formula & symmetry & case & functional & remark & result \\
\hline
NbW2MoSi8 & Cmmm & -1.5% biaxial strain in the (100) plane & DFT-r2SCAN & doubtful: the average over energy may be far from the value at the Fermi level itself, and can even change the other way & N(E) within ~0.4 eV of EF 0.215 states/eV per atom \\
ZrMoPt4Si6 & Pm & +0.75% uniaxial strain along [001] & WC & - & N(E) within ~0.4 eV of EF 0.284 states/eV per atom \\
Ti2Nb3CrN6 & P3m1 & - & rev-vdW-DF2 & - & N(E) within ~0.4 eV of EF 0.435 states/eV per atom; spin polarisation near the Fermi level -0.98 %; highest spin magnetic moment among all atomic sites 2.156 μ_B \\
ordered Si2.5Ge0.5Sb4 & Pm & uniaxial strain ε = +2% along [100] & SCAN & doubtful & N(E) within ~0.4 eV of EF 0.295 states/eV per atom \\
CGe8Pb3 & Pm & - & DFT (LDA) & - & N(E) within ~0.4 eV of EF 0.296 states/eV per atom \\
Co6LiP4 & P-6m2 & -3% (11-20) biaxial strain, out-of-plane dimension fixed & DFT-PBE & - & N(E) within ~0.4 eV of EF 0.546 states/eV per atom; ⟨σ∥⟩ (tension positive) -16.30 GPa \\
ordered Ta0.5Nb0.5WO4 & Pm & - & WC & - & N(E) within ~0.4 eV of EF 0.392 states/eV per atom \\
W4SeTe7 & Pm & - & DFT-r2SCAN & - & N(E) within ~0.4 eV of EF 0.241 states/eV per atom \\
HgPbPt10Si2 & Pmmm & (100) biaxial strain, ε = -0.5% & DFT-PBEsol & - & N(E) within ~0.4 eV of EF 0.438 states/eV per atom; strain energy Es 0.600 meV per atom; ⟨σ∥⟩ (tension positive) -1.130 GPa \\
NiRu3Si8 & Cmmm & - & DFT-r2SCAN & - & N(E) within ~0.4 eV of EF 0.437 states/eV per atom \\
Pt2Pd2GeSi3 & Pm & +3% uniaxial strain along [001] & DFT (LDA) & - & N(E) within ~0.4 eV of EF 0.288 states/eV per atom \\
ordered W0.5Mo0.5PI & Pmc21 & P = 4 GPa & rev-vdW-DF2 & - & N(E) within ~0.4 eV of EF 0.554 states/eV per atom \\
Al2FeLa3O9 & P4/mmm & - & DFT-PBE & - & N(E) within ~0.4 eV of EF 0.189 states/eV per atom; spin polarisation near the Fermi level -59.28 % \\
TaCu5 & R-3c & - & DFT (LDA) & - & N(E) within ~0.4 eV of EF 0.483 states/eV per atom \\
ordered W0.25Mo0.75N & P63mc & - & AM05 & - & N(E) within ~0.4 eV of EF 0.398 states/eV per atom \\
C12LiMg & P6/mmm & - & DFT (LDA) & - & N(E) within ~0.4 eV of EF 0.168 states/eV per atom \\
IPdSb & Pca21 & (001) biaxial strain, ε = -4.5% & PBE+D3(BJ) & - & N(E) within ~0.4 eV of EF 0.479 states/eV per atom; ⟨σ∥⟩ (tension positive) -3.626 GPa \\
ZrTi4Nb3N8 & R3m & +1% uniaxial strain along [0001] & DFT (LDA) & - & N(E) within ~0.4 eV of EF 0.396 states/eV per atom; strain energy Es 1.170 meV per atom; stress along the uniaxial loading direction (positive for tension) 3.604 GPa \\
O4VW & P-421m & - & DFT-PBE & - & N(E) within ~0.4 eV of EF 0.387 states/eV per atom; spin polarisation near the Fermi level 9.97 %; highest spin magnetic moment among all atomic sites 0.514 μ_B \\
Si8GeCSn6 & Cm & +2.4% uniaxial strain along [001] & DFT-PBE & - & N(E) within ~0.4 eV of EF 0.210 states/eV per atom; strain energy Es 2.253 meV per atom; stress along the uniaxial loading direction (positive for tension) 1.424 GPa \\
Se8SnTi2V & P-3m1 & lattice fixed to that of Hf2VSnSe8 & vdW-DF-cx & - & N(E) within ~0.4 eV of EF 0.452 states/eV per atom; spin polarisation near the Fermi level 39.79 %; highest spin magnetic moment among all atomic sites 1.371 μ_B \\
Al3GaSr & F222 & - & PBE+D3 & - & N(E) within ~0.4 eV of EF 0.256 states/eV per atom \\
CaMnO2S & P4/mmm & P = 6 GPa & WC & - & N(E) within ~0.4 eV of EF 0.266 states/eV per atom; highest spin magnetic moment among all atomic sites 1.996 μ_B \\
Nb3TaSi8 & C222 & - & DFT-r2SCAN & - & N(E) within ~0.4 eV of EF 0.285 states/eV per atom \\